First-principles data

PBEsol predicts that GeSiO4 [Cmmm] (+2% biaxial strain in the (001) plane) has a min. optical phonon freq. at Γ (imag. as negative) of 182.0 cm-1.
PBE gives a sheet of SnSe2 a min. optical phonon freq. at Γ (imag. as negative) of 110.5 cm-1.
PBEsol gives orthorhombic BaH2 ([100] axis strained by +2.4%, remaining dimensions unchanged) a min. optical phonon freq. at Γ (imag. as negative) of 61.38 cm-1, an ε_∞ (isotropic average) of 4.516 and an orientationally averaged refractive index in the long-wavelength limit of 2.125.
PET-OMat-S (machine-learned potential) predicts that SrAlSi [P-6m2] has a min. optical phonon freq. at Γ (imag. as negative) of 113.4 cm-1.